Calculated properties

Within r²SCAN, Au3Ti2 (space group P4/nmm) is found to have a states at Fermi level with spin-orbit coupling of 0.42 per eV per atom.

PuLi2N2 (space group P-3m1) was studied in r²SCAN, where its states at Fermi level with spin-orbit coupling equals 0.15 per eV per atom.

W10GeSi5 (space group I422) was studied in r²SCAN, where its states at Fermi level with spin-orbit coupling equals 0.48 per eV per atom.

Within r²SCAN, Sn2Pd4Ti3 (space group P-3m1) is found to have a states at Fermi level with spin-orbit coupling of 0.45 per eV per atom.

In2HgY (space group P4/mmm) was studied in r²SCAN, where its states at Fermi level with spin-orbit coupling equals 0.33 per eV per atom.

Within r²SCAN, Ir3RuTi4 (space group Fmmm) is found to have a states at Fermi level with spin-orbit coupling of 0.85 per eV per atom and a cohesive energy with spin-orbit coupling of 6.36 eV/atom.

GaIr4La (space group P6/mmm) was studied in r²SCAN, where its states at Fermi level with spin-orbit coupling equals 0.72 per eV per atom.

CuPt3Ca2 (space group R-3m) was studied in r²SCAN, where its states at Fermi level with spin-orbit coupling equals 0.53 per eV per atom and its cohesive energy with spin-orbit coupling equals 4.78 eV/atom.

Ru2Y7Te2 (space group Imm2) was studied in r²SCAN, where its states at Fermi level with spin-orbit coupling equals 0.52 per eV per atom.

Within r²SCAN, Sn2InAu4Sb (space group I4/mmm) is found to have a states at Fermi level with spin-orbit coupling of 0.39 per eV per atom.

PtCuSe3 (space group C2/m) was studied in r²SCAN, where its states at Fermi level with spin-orbit coupling equals 0.56 per eV per atom.

Within r²SCAN, Zn6Au6Ca (space group P6/mmm) is found to have a states at Fermi level with spin-orbit coupling of 0.28 per eV per atom.

Within r²SCAN, Hf2GeAs3 (space group P-4m2) is found to have a states at Fermi level with spin-orbit coupling of 0.29 per eV per atom.

Hf2ZrPt9 (space group P4/mmm) was studied in r²SCAN, where its states at Fermi level with spin-orbit coupling equals 0.05 per eV per atom and its cohesive energy with spin-orbit coupling equals 6.43 eV/atom.

AuPt4La2As3 (space group P-4m2) was studied in r²SCAN, where its states at Fermi level with spin-orbit coupling equals 0.46 per eV per atom.

Fe2TiTe3 (space group P21/m) was studied in r2SCAN+rVV10, where its states at Fermi level with spin-orbit coupling equals 0.22 per eV per atom.

AlAuNbTi (space group Pmmm) was studied in r²SCAN, where its states at Fermi level with spin-orbit coupling equals 0.72 per eV per atom.

Within r²SCAN, Au2Pt (space group I4/mmm) is found to have a states at Fermi level with spin-orbit coupling of 0.45 per eV per atom.

Within r²SCAN, In2Au3Ge (space group Cmc2_1) is found to have a states at Fermi level with spin-orbit coupling of 0.37 per eV per atom.

Within r2SCAN+rVV10, Y8GeP3Te4 (space group R-3m) is found to have a states at Fermi level with spin-orbit coupling of 0.34 per eV per atom.

Y12Cu6Bi (space group Im-3) was studied in r²SCAN, where its states at Fermi level with spin-orbit coupling equals 0.86 per eV per atom.

Within r²SCAN, Sn3CoMg (space group C2/m) is found to have a states at Fermi level with spin-orbit coupling of 0.36 per eV per atom.

BaInSn2Br8 (space group P2/m) was studied in r2SCAN+rVV10, where its states at Fermi level with spin-orbit coupling equals 0.22 per eV per atom.

GaBa3Sb (space group C2/m) was studied in r2SCAN+rVV10, where its states at Fermi level with spin-orbit coupling equals 0.18 per eV per atom.